Simulation summary

DFT-PBEsol gives orthorhombic RuAgO3 in Pmmm a density of states within about 0.2 eV of the Fermi level of 0.581 states/eV per atom, a shear modulus (Hill average) of 45.99 GPa, a Young's modulus (Hill average) of 126.2 GPa, a Poisson's ratio (Hill average) of 0.372, a longitudinal speed of sound in a polycrystal of 5.577 km/s and a transverse speed of sound in a polycrystal of 2.520 km/s.
DFT (r2SCAN) gives tetragonal MoRh in P4/mmm a density of states within about 0.2 eV of the Fermi level of 0.506 states/eV per atom, a mean Fermi velocity of 7.372 10⁵ m/s, a Drude plasma energy (mean over directions) of 7.484 eV, a Drude plasma energy (in the basal plane) of 7.667 eV, a Drude plasma energy (along c) of 7.104 eV and a resistivity times mean free path, ρλ (mean over directions) of 7.281 10⁻¹⁶ Ω m².